PBEsol+DMFT gives TiIrSi [P-62m] a largest lasting moment of a d shell in the paramagnet of 0.150 μB, a largest instantaneous moment of a d shell of 1.591 μB and a mass enhancement of the quasiparticles of 1.125.
PBEsol+DMFT gives V3CrSnTe8 [R3m] a largest lasting moment of a d shell in the paramagnet of 3.451 μB and a largest instantaneous moment of a d shell of 3.654 μB.
PBEsol+DMFT predicts that the Sc3NiGa3Ge2(10-10) surface [P-62m] (5.7 Å thick layer) has a largest lasting moment of a d shell in the paramagnet of 0.000 μB, a largest instantaneous moment of a d shell of 1.007 μB and a mass enhancement of the quasiparticles of 1.030.
PBEsol+DMFT predicts that CsCl-type TiRu has a largest lasting moment of a d shell in the paramagnet of 0.000 μB and a largest instantaneous moment of a d shell of 1.555 μB.